DFT results

compound  symmetry  system  functional  remark  result
CH3C(CH)CH2* → CH3CCH2* + CH* on N/Ti-terminated TiN(100)  -  -  harmonic transition-state theory on rev-vdW-DF2  this method missed its lab check on barriers  log10 of the forward rate constant in s⁻¹ at 200 °C -4.7; log10 of the forward rate constant in s⁻¹ at 300 °C -1.7; log10 of the forward rate constant in s⁻¹ at 400 °C 0.4; 300 °C reverse rate constant per site at unit coverages, log10(k/s⁻¹) 7.4
otherwise H-covered 4H-SiC(000-1) with bilayer steps  -  reaction B(CH3)3(g) → B(CH3)2* + CH3* (dissociative adsorption) at two neighbouring atoms of a step's edge (bare Si and bare Si), 2.62 nm² cell  RPBE//r²SCAN+rVV10  r2SCAN+rVV10 missed its lab check on barriers; a spin crossing wasn't calculated; a structure isn't fully relaxed; its electronic state is in doubt  transition-state energy relative to the separated reactants 0.30 eV
clean W(110) surface  -  O atom (in MoO2; bonded to Mo, and to 3 W of the surface; one of 2 alike) of the adsorbed product of the step MoO2Cl* → MoO2* + Cl* (earlier: MoO2Cl2 dissociates at its bond to Cl), adsorbate coverage of 0.88 per nm²  RPBE ΔSCF on r²SCAN+rVV10 geometries  not checked against measurements; the product may have lower forms  O 1s core-electron binding energy shift (ΔCEBE) relative to O bound to Mo in an isolated MoO2Cl2 molecule once the adsorbate-free substrate's work function is added -2.61 eV
aluminium nitride (AlN)  P63mc  periodically ordered alloy containing 1 S_N per 8 N lattice sites, wurtzite-type, modeled with an uncharged Al8N7S cell in space group P3m1  RPBE  -  mean a-axis lattice parameter in terms of the host cell 3.228 Å; average lattice constant ⟨c⟩ in terms of the host cell 5.234 Å
Mg and Si co-doped wurtzite AlN (8.33% and 8.33% of cation sites, respectively)  -  unstressed, one Al40Mg4Si4N48 SQS, uniform polarity inversion across the flat-layer hexagonal state  r²SCAN+rVV10  -  V_TS per cation 19.68 Å^3; axial ratio c/a at the transition state 1.304; theoretical bandgap energy (at the transition state) 3.6 eV
ceria (cerium(IV) oxide)  -  interstitial As (As_i), μ_i = μ_i(pure element) for every species  r²SCAN with HSE06 band edges  a lower state may be missing; not checked against measurements  formation energy with the Fermi level at midgap 2.39 eV; favored charge state for the Fermi level at the gap center 3 e
amorphous HfO2 with 6.7 F per nm²  -  C atom (in C2H3O2; bonded to 2 O and C) of reacted acetic acid (split into C2H3O2 (on Hf) and H (on O)), coverage 0.84 per nm²  r²SCAN on r²SCAN+rVV10 geometries  one small patch, and a learned potential made the glass; the surface is metastable, as it has a lower form; other products may be lower  net Bader charge of the carbon atom in the ground state 1.63 e
Mo(110) with 0.9 Cl/nm² on the terrace  -  etch step *MoCl + *Cl → MoCl2(g) (the Mo is an adatom, and takes Cl from the terrace), in-plane supercell area: 1.12 nm2  r²SCAN+rVV10  not checked against measurements; the open-shell product is less sure  energy cost of releasing the gaseous product from its lowest adsorbed form found 5.68 eV
MoSi2  I4/mmm  Cu on Mo's site  LAK + defect scattering theory  not checked against measurements; only the initial slope, as a whole at.% may add far less  Δρ_0,avg/c in the dilute limit 116 μΩ cm per at.%
anatase titania  -  interstitial Na (Na_i), in the energetically most favorable arrangement on its migration route  HSE06  not checked against measurements  minimum principal component of the elastic dipole tensor, charge state +1, Fermi level at the valence band maximum (positive for expansion) 5.6 eV; elastic dipole tensor, middle principal component, q = +1, E_F at VBM, positive if the defect expands the lattice 7.2 eV; largest principal value of the elastic dipole tensor in charge state +1 with the Fermi level at the VBM (positive for lattice expansion) 17.9 eV
iridium (Ir)  Fm-3m  interstitial B (B_i), B2H6 and H2 partial pressures of 1 bar each, compound formation neglected  PBEsol on rescaled r²SCAN geometries  the same calculation in r2SCAN missed its lab check on heats of solution  log10 of the boron solubility (atoms per host atom) at 100 °C -7.7; log10 of the boron solubility (atoms per host atom) at 400 °C -2.1
interstitial O in amorphous In-Ga-Zn-O with an In:Ga:Zn atomic ratio of 3:2:1  -  site average  r2SCAN  a learned potential made the glass; not checked against measurements, and a related check on crystals missed; the RPA puts such levels lower in energy  (0/-2) CTL below the CBM 0.65 eV